DFT results

Calculations on ordered ZrSi1.25Ge0.75 (Cm) with GGA-PBEsol yield a volume of 16.8 Å³ per atom.